Simulation summary

ordered Sc0.5Al0.5N (space group R-3m, no. 166), +3% equibiaxial strain in (0001) by HSE06 hybrid DFT => theoretical smallest direct gap 2.931 eV